Calculated properties

crystal  case  theory  remark  adsorption energy (negative if bound) [eV]
adsorbed NH3 on clean GaP(110)  molecular adsorption, coverage 0.80 nm⁻²  RPBE-D3//r2SCAN+rVV10  the same calculation in r2SCAN+rVV10 missed its lab check  -1.20
CH3/c-TaN(100), clean surface, distorted  molecular adsorption, coverage 0.65 nm⁻²  rev-vdW-DF2  the same calculation in r2SCAN+rVV10 missed its lab check; the thin slab distorts; the surface is metastable, as it has a lower form  -2.58